{"formula": "Sn4Ge3Si3", "sg": "R3m, no. 160", "xc": "HSE06", "remark": "doubtful", "calculated bandgap energy [eV]": 0.25}
{"formula": "Ga4HgSb4Te", "sg": "R3m, no. 160", "case": "+2% strain along the [11-20] axis, no transverse cell relaxation", "xc": "HSE06", "calculated bandgap energy [eV]": 0.33}
{"formula": "Hg3MgTe4", "sg": "P-43m, no. 215", "xc": "LAK", "calculated bandgap energy [eV]": 0.20}
{"formula": "Zn2CaGeSi", "sg": "I-4m2, no. 119", "xc": "HSE06", "calculated bandgap energy [eV]": 0.00}
{"formula": "AlNaAsH", "sg": "P63mc, no. 186", "case": "[11-20] axis strained uniaxially by -2%", "xc": "GW (G₀W₀@r2SCAN)", "calculated bandgap energy [eV]": 3.04}
{"formula": "ZrW2S6", "sg": "C2/m", "xc": "HSE06+D3(BJ)", "calculated bandgap energy [eV]": 0.00}
{"formula": "VW3C4", "sg": "P-6m2, no. 187", "xc": "WC", "calculated bandgap energy [eV]": 0.00}
{"formula": "strontium thioaluminate (SrAl2S4)", "sg": "Cccm, no. 66", "case": "lattice parameters set to SrAl2Se4 values", "xc": "HSE12", "calculated bandgap energy [eV]": 4.75}
{"formula": "MgKRbH4", "sg": "I4mm, no. 107", "case": "5 GPa", "xc": "HSE06", "calculated bandgap energy [eV]": 4.74}
{"formula": "Zn2Cd2SSe3", "sg": "Amm2, no. 38", "xc": "r2SCAN+SOC", "calculated bandgap energy [eV]": 1.27}
{"formula": "BiAgLi2I6", "sg": "R3, no. 146", "xc": "PBEsol", "calculated bandgap energy [eV]": 2.49}
{"formula": "ZnCd4Te5", "sg": "Imm2, no. 44", "xc": "HSE06", "calculated bandgap energy [eV]": 1.61, "expt.": "Cd0.8Zn0.2Te (alloy, F-43m): optical gap 1.57 eV (300 K, transmission cut-on energy, optical transmission)"}
{"formula": "Zn3STe2", "sg": "Cc, no. 9", "xc": "HSE06", "calculated bandgap energy [eV]": 2.29}
{"formula": "NbTa5C2N4", "sg": "Amm2, no. 38", "xc": "HSEsol", "calculated bandgap energy [eV]": 0.00}
{"formula": "Sn3HfSSe7", "sg": "P3m1, no. 156", "case": "biaxially strained by +1.2% in the (0001) plane", "xc": "r2SCAN+D3(BJ)", "calculated bandgap energy [eV]": 0.85}
{"formula": "Pd3PtMo2", "sg": "Pmm2, no. 25", "xc": "HSE12s", "calculated bandgap energy [eV]": 0.00}
{"formula": "SiO2", "sg": "Pnma", "xc": "GW (G₀W₀@PBEsol)", "calculated bandgap energy [eV]": 8.27, "expt.": "SiO2 (amorphous, fused silica): band gap 9.0 eV (298 K)"}
{"formula": "Ag4ScY3", "sg": "Im-3m, no. 229", "xc": "LDA", "calculated bandgap energy [eV]": 0.00}
{"formula": "Au3CsS2", "sg": "P-3m1, no. 164", "xc": "r2SCAN50", "calculated bandgap energy [eV]": 5.50}
{"formula": "aluminum orthovanadate (AlVO4)", "sg": "F-43m, no. 216", "case": "biaxially strained by -2% in the (001) plane", "xc": "DD-RSH-CAM", "calculated bandgap energy [eV]": 8.21}
{"formula": "TlK2Cl3", "sg": "Immm, no. 71", "case": "biaxially strained by +1.5% in the (100) plane", "xc": "r2SCAN", "calculated bandgap energy [eV]": 4.37}
{"formula": "K2InBiBr6", "sg": "R3", "xc": "LDA", "calculated bandgap energy [eV]": 1.39}
{"formula": "Mg2CaP2O8", "sg": "P-3, no. 147", "xc": "r2SCAN", "calculated bandgap energy [eV]": 5.67}
{"formula": "Sc2SrTe4", "sg": "P2/m, no. 10", "xc": "GW (G₀W₀@r2SCAN)", "calculated bandgap energy [eV]": 1.45}